Calculated properties

At the r2SCAN level, Au substituting for Cu at the Σ5 (310)[001] symmetric tilt grain boundary in fcc Cu (one Au atom per 0.20 nm² of boundary, pulled along its normal at 0 K with the lateral lattice held, 40-site bicrystal 3.6 Å across at its narrowest with boundaries 12 Å apart, strain counted from the clean bicrystal's length) shows a length of the most elongated Cu–Cu bond at 0% strain of 2.47 Å and a maximum void radius (center to nearest nucleus) at 0% strain of 2.0 Å.